Calculated properties

We ran rev-vdW-DF2 on rhombohedral MgAsSe₃ [No. 148] and found that its calculated E_gap is 1.18 eV.